DFT results

FrPtH2 [Cmcm] by PBEsol => average DOS within approximately ±0.4 eV of the Fermi level 0.143 states/eV per atom, shear modulus (VRH average) 7.21 GPa, Young's modulus (Voigt–Reuss–Hill average) 19.31 GPa, highest zone-center phonon frequency of the computed cell 1613 cm^-1, Hill-averaged Poisson ratio 0.338, v_L (polycrystal) 1.952 km/s
Ir2AgAuSn8 [I4/mmm] by r2SCAN => average DOS within approximately ±0.4 eV of the Fermi level 0.396 states/eV per atom, highest zone-center phonon frequency of the computed cell 169.4 cm^-1, mixing energy relative to IrAuSn4 and IrAgSn4 in the P4/mmm structure 0.740 meV atom⁻¹
Ga3NPSb [P1] by SG4 => average DOS within approximately ±0.4 eV of the Fermi level 0.143 states/eV per atom
SrEuAu2P2 [Imm2] by r2SCAN => average DOS within approximately ±0.4 eV of the Fermi level 1.084 states/eV per atom, degree of spin polarisation around E_F 91.39 %, largest local spin magnetic moment μ_spin 6.523 μ_B
Ge6MoWCo4 [I4/mmm] by vdW-DF-C09 => average DOS within approximately ±0.4 eV of the Fermi level 0.852 states/eV per atom
GeGa4STe6 [P-3m1] by TASK => average DOS within approximately ±0.4 eV of the Fermi level 0.247 states/eV per atom
ZrMoS4 [Pmmn], +3.6% [100] uniaxial strain, lateral dimensions fixed by LDA => average DOS within approximately ±0.4 eV of the Fermi level 0.630 states/eV per atom
Hf4GaGe [I422] by r2SCAN => average DOS within approximately ±0.4 eV of the Fermi level 0.681 states/eV per atom, highest zone-center phonon frequency of the computed cell 234.7 cm^-1
YScW10 [C2/m] by HSE06 => average DOS within approximately ±0.4 eV of the Fermi level 0.524 states/eV per atom, mixing energy relative to ScW5 and YW5 in the Cmmm structure 4.684 meV atom⁻¹
rock-salt TiC [Fm-3m] by LDA => average DOS within approximately ±0.4 eV of the Fermi level 0.156 states/eV per atom
LuCd [R-3m] by r²SCAN+rVV10 => average DOS within approximately ±0.4 eV of the Fermi level 0.639 states/eV per atom
ordered GeS1.75Te0.25 [Pm], with the lattice vectors of Hf4S7Te by r2SCAN => average DOS within approximately ±0.4 eV of the Fermi level 0.169 states/eV per atom
Ca2Sn3Al [P1] by HISS => average DOS within approximately ±0.4 eV of the Fermi level 0.361 states/eV per atom
As [C2/m] by LDA (VWN) => average DOS within approximately ±0.4 eV of the Fermi level 0.134 states/eV per atom
FeNi2HgN [P4/mmm] by PBEsol+SOC => average DOS within approximately ±0.4 eV of the Fermi level 0.904 states/eV per atom, largest local spin magnetic moment μ_spin 2.231 μ_B, maximum absolute local orbital moment 0.072 μ_B
Ti7MnGe4 [C2/m], ε_biax = +1.6% in the (001) plane by PBEsol => average DOS within approximately ±0.4 eV of the Fermi level 0.746 states/eV per atom, strain energy 8.313 meV atom⁻¹, mean in-plane stress (negative in compression) 5.250 GPa
Nb2Mo3Si [Cmmm] by r2SCAN => average DOS within approximately ±0.4 eV of the Fermi level 0.701 states/eV per atom, highest zone-center phonon frequency of the computed cell 307.2 cm^-1, mixing energy relative to Nb5Si and Mo5Si in the Cmmm structure -44.26 meV atom⁻¹
HfMoZrCN2 [Cmcm] by HSE06 => average DOS within approximately ±0.4 eV of the Fermi level 0.434 states/eV per atom
CsCl-type LaIn [Pm-3m] by PBEsol => average DOS within approximately ±0.4 eV of the Fermi level 0.741 states/eV per atom, shear modulus (VRH average) 21.26 GPa, Young's modulus (Voigt–Reuss–Hill average) 56.44 GPa, elastic constant C11 64.66 GPa, elastic constant C12 49.42 GPa, elastic constant C44 40.96 GPa
WPtMo2S8 [P-6m2] by vdW-DF-cx => average DOS within approximately ±0.4 eV of the Fermi level 0.254 states/eV per atom
V6CN5 [Amm2] by r2SCAN => average DOS within approximately ±0.4 eV of the Fermi level 0.185 states/eV per atom
MoS3 [Imma] by PBEsol => average DOS within approximately ±0.4 eV of the Fermi level 0.611 states/eV per atom
Ca2RhPdZn [Cm] by PBEsol => average DOS within approximately ±0.4 eV of the Fermi level 0.398 states/eV per atom
BaSr3Ni4Si4 [I4mm] by vdW-DF-cx => average DOS within approximately ±0.4 eV of the Fermi level 0.685 states/eV per atom